{"compound": "Cs2AgBiCl6 double perovskite", "space_group": "Fm-3m", "method": "r2SCAN with spin-orbit coupling", "spin splitting at the top of the valence band with the r2SCAN meta-GGA [meV]": 0.000, "r2SCAN-calculated Rashba SOC parameter α of the VB edge [eV Å]": 0.00, "r2SCAN spin splitting at the conduction band minimum [meV]": 0.000, "Rashba parameter at the conduction band minimum (r2SCAN) [eV Å]": 0.00, "r2SCAN VBM valley splitting [meV]": 0.000}
{"compound": "NaTa(BO3)2", "space_group": "R-3", "method": "r2SCAN with spin-orbit coupling", "spin splitting at the top of the valence band with the r2SCAN meta-GGA [meV]": 0.000, "r2SCAN-calculated Rashba SOC parameter α of the VB edge [eV Å]": 0.00, "r2SCAN spin splitting at the conduction band minimum [meV]": 0.000, "Rashba parameter at the conduction band minimum (r2SCAN) [eV Å]": 0.00, "r2SCAN VBM valley splitting [meV]": 0.000}
{"compound": "CdAs2", "space_group": "Pna21", "method": "r2SCAN with spin-orbit coupling", "spin splitting at the top of the valence band with the r2SCAN meta-GGA [meV]": 1, "r2SCAN spin splitting at the conduction band minimum [meV]": 1, "r2SCAN VBM valley splitting [meV]": 1}
{"compound": "Ba(N3)I", "space_group": "P4/nmm", "method": "r2SCAN with spin-orbit coupling", "spin splitting at the top of the valence band with the r2SCAN meta-GGA [meV]": 0.000, "r2SCAN-calculated Rashba SOC parameter α of the VB edge [eV Å]": 0.00, "r2SCAN spin splitting at the conduction band minimum [meV]": 0.000, "Rashba parameter at the conduction band minimum (r2SCAN) [eV Å]": 0.00, "r2SCAN VBM valley splitting [meV]": 0.000}
{"compound": "PbSnI4", "space_group": "Pmm2", "method": "r2SCAN with spin-orbit coupling", "spin splitting at the top of the valence band with the r2SCAN meta-GGA [meV]": 69, "r2SCAN spin splitting at the conduction band minimum [meV]": 1, "Rashba parameter at the conduction band minimum (r2SCAN) [eV Å]": 0.14, "r²SCAN single-axis weight of the spin polarisation at the bottom of the conduction band [%]": 79, "overall weight of one spin axis in the CB-edge spin texture with the r2SCAN meta-GGA [%]": 79}
{"compound": "monoclinic As2Te3", "method": "r2SCAN with spin-orbit coupling", "spin splitting at the top of the valence band with the r2SCAN meta-GGA [meV]": 0.000, "r2SCAN-calculated Rashba SOC parameter α of the VB edge [eV Å]": 0.00, "r2SCAN spin splitting at the conduction band minimum [meV]": 0.000, "Rashba parameter at the conduction band minimum (r2SCAN) [eV Å]": 0.00, "r2SCAN VBM valley splitting [meV]": 0.000}
{"compound": "NaSnVO4", "space_group": "Cmcm", "method": "r2SCAN with spin-orbit coupling", "spin splitting at the top of the valence band with the r2SCAN meta-GGA [meV]": 0.000, "r2SCAN-calculated Rashba SOC parameter α of the VB edge [eV Å]": 0.00, "r2SCAN spin splitting at the conduction band minimum [meV]": 0.000, "Rashba parameter at the conduction band minimum (r2SCAN) [eV Å]": 0.00, "r2SCAN VBM valley splitting [meV]": 0.000}
{"compound": "MgCdSn2O6", "space_group": "R3", "method": "r2SCAN with spin-orbit coupling", "spin splitting at the top of the valence band with the r2SCAN meta-GGA [meV]": 4, "r2SCAN spin splitting at the conduction band minimum [meV]": 0.000, "Rashba parameter at the conduction band minimum (r2SCAN) [eV Å]": 0.00, "r2SCAN VBM valley splitting [meV]": 4}
{"compound": "Cs3Tl(TeO3)2", "space_group": "Cm", "method": "r2SCAN with spin-orbit coupling", "spin splitting at the top of the valence band with the r2SCAN meta-GGA [meV]": 3, "r2SCAN-calculated Rashba SOC parameter α of the VB edge [eV Å]": 0.13, "r²SCAN VB-edge uniaxial spin fraction [%]": 60, "r²SCAN-calculated overall uniaxial share of spin polarisation at the valence band edge [%]": 60, "r2SCAN spin splitting at the conduction band minimum [meV]": 31}
{"compound": "SnI2", "space_group": "C2/m", "method": "r2SCAN with spin-orbit coupling", "spin splitting at the top of the valence band with the r2SCAN meta-GGA [meV]": 0.000, "r2SCAN-calculated Rashba SOC parameter α of the VB edge [eV Å]": 0.00, "r2SCAN spin splitting at the conduction band minimum [meV]": 0.000, "Rashba parameter at the conduction band minimum (r2SCAN) [eV Å]": 0.00, "r2SCAN VBM valley splitting [meV]": 0.000}
{"compound": "PdIBr", "space_group": "P21", "method": "r2SCAN with spin-orbit coupling", "spin splitting at the top of the valence band with the r2SCAN meta-GGA [meV]": 1, "r2SCAN-calculated Rashba SOC parameter α of the VB edge [eV Å]": 0.05, "r²SCAN VB-edge uniaxial spin fraction [%]": 56, "r²SCAN-calculated overall uniaxial share of spin polarisation at the valence band edge [%]": 56, "r2SCAN spin splitting at the conduction band minimum [meV]": 117}
{"compound": "TlGeI2Cl", "space_group": "Pc", "method": "r2SCAN with spin-orbit coupling", "spin splitting at the top of the valence band with the r2SCAN meta-GGA [meV]": 2, "r2SCAN-calculated Rashba SOC parameter α of the VB edge [eV Å]": 0.22, "r²SCAN VB-edge uniaxial spin fraction [%]": 60, "r²SCAN-calculated overall uniaxial share of spin polarisation at the valence band edge [%]": 60, "r2SCAN spin splitting at the conduction band minimum [meV]": 80}